With r²SCAN, we obtain for orthorhombic Sc3RhGa2AlSn2 (space group Amm2) an average volume per atom of 19 A^3/atom.